With DFT (r2SCAN), we obtain for Rb₃Zn₂PdF₉ (P3̄m1) a splitting between the top valence band and the next same-spin band of 0.14 eV.

With DFT (r2SCAN), we obtain for HfZn₃ (Cmcm) a Drude plasma frequency of 4.75 eV, a vF,rms of 6.30 ×10⁵ m/s, a ρ0 × λ of 14.6 ×10⁻¹⁶ Ω m², a minimum plasma frequency of 3.88 eV, a maximum plasma frequency of 5.50 eV and a product of resistivity and electron mean free path along the most favourable axis of 11.8 ×10⁻¹⁶ Ω m².

Calculations on CsK₃U₂Te₆ (C2/m) with r²SCAN+rVV10 yield an absolute value of the spin moment μS at the U site (SOC included) of 2.09 Bohr magnetons and a total spin moment M_spin with spin–orbit coupling (SOC) of 3.83 μB per formula unit.

With hybrid DFT (HSE06), we obtain for CuNbO3Cl (P-1) a magnitude of the largest Cu magnetic moment within atomic spheres of 0.74 Bohr magnetons.